Computed values

[MACE-MPA-0 (machine-learned potential)] intermetallic CuSn in P6/mmm: ΔE_f = 0.05 eV per atom
[DFT-PBEsol] Cu2CoAlO4 (copper cobalt aluminum oxide) in P-3m1: ΔE_f = -1.56 eV per atom